Simulation summary

Crystal  Symmetry  Functional  per-atom electron population of the occupied Rh(4d) states  DOS-weighted average of E − E_F over occupied Rh 4d states [eV]  per-atom electron population of the occupied As(4s) states  DOS-weighted average of E − E_F over occupied As 4s states [eV]  per-atom electron population of the occupied As(4p) states  DOS-weighted average of E − E_F over occupied As 4p states [eV]
SrRh4As3  P4/mmm  DFT-r2SCAN  8.3  -3.01  1.6  -12.23  3.6  -4.67